Formula	Space group	System	Functional	Remark	Result
KRbAuBr3F	Pm	-	DFT-PBEsol	-	volume 29 Å³ per atom
TiVAs	P4/nmm	-	MACE-MPA-0 (machine-learned potential)	-	shear modulus (Hill average) 50.29 GPa; Young's modulus (Hill average) 133.3 GPa; elastic constant C11 209.0 GPa; elastic constant C12 106.0 GPa; elastic constant C13 87.34 GPa; elastic constant C33 174.5 GPa
MgSc2Pd3	P4/mmm	+2.4% uniaxial strain along [110]	DFT-PBEsol	doubtful	density of states within about 0.2 eV of the Fermi level 0.502 states/eV per atom
Ba2LaNbO6	I4/m	+1.6% uniaxial strain along [100]	DFT-HSE06	-	calculated band gap 4.6 eV
Ga$_7$P$_3$As$_2$Sb$_2$	R3m, No. 160	-	DFT-PBEsol	-	elastic constant C44 35.98 GPa; Poisson's ratio (Hill average) 0.247; Vickers hardness (empirical estimate) 6.185 GPa; longitudinal speed of sound in a polycrystal 4.941 km/s; transverse speed of sound in a polycrystal 2.864 km/s; elastic Debye temperature 332.1 K
In2AlGaSe4	C2	-	AM05	doubtful: it relaxed to a cell whose proportions differ from the given one's by over 8%	mean electron effective mass 0.46 electron masses
Sn$_3$SeTe$_2$	Immm, No. 71	-	DFT (LDA)	doubtful: it includes the strain energy of another functional's geometry	formation energy -0.3 eV per atom
Sr2Pd2Ag	Immm	-	MACE-MPA-0 (machine-learned potential)	-	formation energy -0.6 eV per atom
Ni$_5$PdCu$_2$	I4/mmm, No. 139	-	DFT-PBEsol	-	elastic constant C13 172.2 GPa; elastic constant C33 271.2 GPa; elastic constant C44 121.6 GPa; largest spin moment on one atom 0.592 μB; Poisson's ratio (Hill average) 0.319; longitudinal speed of sound in a polycrystal 5.728 km/s
PtPbBiO6	P312	-1.2% biaxial strain in the (0001) plane	DFT-r2SCAN	without LO-TO splitting	highest zone-center phonon frequency 566 cm⁻¹
IrNiSi$_4$	P4/mmm, No. 123	-	DFT-HSE06	-	bulk modulus 186 GPa
YMoN$_3$	Cmcm, No. 63	-	mBEEF	doubtful	hole mass (harmonic mean over directions) 0.807 m_e